C11H12N2S in P-1; r2SCAN+rVV10 shifted to the HSE06 gap; direct absorption onset at α = 1 μm⁻¹ 4.39 eV; calculated absorption onset energy minus bandgap 0.05 eV; direct absorption onset at α = 10 μm⁻¹ 4.39 eV; direct absorption coefficient at 589 nm 0.00 per μm; limiting efficiency of a 0.5-micrometre-thick solar cell based on the direct absorption spectrum 0.0 %
TiGdO3Cl in C2/m; r²SCAN; VB1–VB2 splitting in the spin channel of the VBM 0.00 eV
C13H13ClN4O in P-1; r2SCAN+rVV10; shear modulus of elasticity 6.6 GPa; E-modulus 16.9 GPa; Poisson coefficient 0.28; volumetric mass density 1.52 g/cm3; B 11.9 GPa; universal elastic anisotropy index 2.4
V2Ba2Te2O11 in P2_1/m; r2SCAN shifted to the HSE06 gap; direct absorption onset at α = 1 μm⁻¹ 4.79 eV; calculated absorption onset energy minus bandgap 0.20 eV; direct absorption onset at α = 10 μm⁻¹ 4.83 eV; direct absorption coefficient at 589 nm 0.00 per μm; limiting efficiency of a 0.5-micrometre-thick solar cell based on the direct absorption spectrum 0.0 %
PtCuSe4 in P2/m; r²SCAN; single-crystal elastic constant C11 74.1 GPa; single-crystal elastic constant C12 42.4 GPa; single-crystal elastic constant C13 17.3 GPa; single-crystal elastic constant C22 152 GPa; single-crystal elastic constant C23 18.9 GPa; single-crystal elastic constant C33 34.7 GPa
Pt2SrAs2 in P4/nmm; r²SCAN; average Bader volume of Sr 17.7 Å^3; average Bader volume of Pt 22.7 Å^3; average Bader volume of As 18.6 Å^3
GeVO5P in P-1; r2SCAN+U; band gap pressure coefficient -19.0 meV/GPa; calculated band gap volume deformation potential 0.72 eV; calculated dE_g^dir/d ln V 0.86 eV; normalized volume derivative of the magnetic moment, (V/M)(dM/dV) 0.03; B 37.7 GPa
Ba3P2S8 in P-3m1; HSE06; calculated electronic band gap 2.99 eV